First-principles data

Task: estimate the r²SCAN result for wurtz-kesterite SnZnLi2S4.
Answer: enthalpy of formation -1.1 eV atom⁻¹

Task: estimate the r²SCAN result for rhombohedral K2MgSe2O6 (space group R-3m, rhombohedral).
Answer: enthalpy of formation -1.7 eV atom⁻¹

Task: estimate the BEEF-vdW result for AuCu3-type Pd3Mg.
Answer: enthalpy of formation -0.5 eV atom⁻¹

Task: estimate the r2SCAN+rVV10 result for inverse perovskite SnCa3O.
Answer: enthalpy of formation -1.8 eV atom⁻¹

Q: What does r²SCAN give for monoclinic Rh15PdCd7LiO32 (space group Cm, monoclinic)?
A: The enthalpy of formation is -1.1 eV atom⁻¹.

Q: What does r²SCAN give for rhombohedral Zn4KP3 (space group R-3m, rhombohedral)?
A: The enthalpy of formation is -0.4 eV atom⁻¹.

Q: What does r²SCAN give for tetragonal SnScSr (space group I4/mmm, tetragonal)?
A: The enthalpy of formation is -0.7 eV atom⁻¹.

Q: What does r2SCAN+U give for triclinic VCrTlO7 (space group P1, triclinic)?
A: The enthalpy of formation is -1.6 eV atom⁻¹.

Task: estimate the r2SCAN+rVV10 result for cubic InPtTi (space group F-43m, cubic).
Answer: enthalpy of formation -0.6 eV atom⁻¹

Task: estimate the r²SCAN result for rosiaite-type SrSb2O6.
Answer: enthalpy of formation -2.1 eV atom⁻¹

Q: What does r²SCAN give for cubic PtRaP (space group P2_13, cubic)?
A: The enthalpy of formation is -1.1 eV atom⁻¹.

Q: What does r2SCAN+U+rVV10 give for CrOCl2 (space group Immm)?
A: The enthalpy of formation is -1.4 eV atom⁻¹.

Task: estimate the r²SCAN result for cubic SrCsH3 (space group Pm-3m, cubic).
Answer: enthalpy of formation -0.5 eV atom⁻¹

Task: estimate the r²SCAN result for orthorhombic SnCdNd (space group Pnma, orthorhombic).
Answer: enthalpy of formation -0.6 eV atom⁻¹

Q: What does r²SCAN give for monoclinic Nb2YN4 (space group C2/m, monoclinic)?
A: The enthalpy of formation is -1.4 eV atom⁻¹.

Task: estimate the r²SCAN result for cubic IrMg2H7 (space group Fm-3m, cubic).
Answer: enthalpy of formation -0.2 eV atom⁻¹